Within PET-OMAD-S (machine-learned potential), Ta substituting for Hf in HfTiCu3 in P4/nmm (1 in 8) is found to have a substitution energy E$_{sub}$ of 0.81 eV.

Within r²SCAN+D3(BJ), a Cl atom occupying a Se lattice site (site 4 of 4) in hexagonal VMo$_2$NbSe$_8$ in P-6m2 (1-in-24 replacement) (remark: doubtful) is found to have a substitution energy E$_{sub}$ of -1.12 eV.

Within r²SCAN, a W atom occupying a Sb lattice site in monoclinic Y$_4$SbAsSe$_2$ in P2/m (1-in-4 replacement) is found to have a substitution energy E$_{sub}$ of 6.30 eV.

A Ta atom occupying a vanadium lattice site (site 2 of 4) in trigonal ZrNb$_3$V$_8$ in P3m1 (1-in-24 replacement) was studied in DFT-LDA (remark: doubtful: it includes the strain energy of another functional's geometry), where its substitution energy E$_{sub}$ equals 0.19 eV.

Within optPBE-vdW, a Rb atom occupying a Ba lattice site (site 1 of 2) in six-layer hexagonal barium ruthenate (1-in-6 replacement) is found to have a substitution energy E$_{sub}$ of 3.08 eV.

Cl substituting for S in LuSBr in Pmmn (1 in 8) was studied in r²SCAN+D3(BJ), where its substitution energy E$_{sub}$ equals 1.21 eV.

A B atom occupying a C lattice site in trigonal Mo$_2$PtC in P-3m1 (1-in-9 replacement) was studied in HSE, where its substitution energy E$_{sub}$ equals -0.23 eV.

Within rVV10, a Sn atom occupying a Ti lattice site in monoclinic ZrTiTe$_4$ in P2/m (1-in-4 replacement) is found to have a substitution energy E$_{sub}$ of 1.89 eV.

Within r²SCAN+D3(BJ), a Si atom occupying an As lattice site (site 2 of 6) in monoclinic In$_6$GaAs$_6$Sb in Cm (1-in-18 replacement) (remark: doubtful) is found to have a substitution energy E$_{sub}$ of 1.57 eV.

Within GGA-PBEsol, an As atom occupying a P lattice site (site 1 of 4) in monoclinic HgGa$_4$P$_4$Se in Cm (1-in-12 replacement) is found to have a substitution energy E$_{sub}$ of 0.15 eV.

A Bi atom occupying an As lattice site in trigonal BaZrAs$_2$O$_8$ in P-3 (1-in-6 replacement) was studied in r²SCAN, where its substitution energy E$_{sub}$ equals 3.81 eV.

Within r²SCAN, Hf substituting for Co in CoPt3 in Pm-3m (1 in 8) is found to have a substitution energy E$_{sub}$ of -3.72 eV.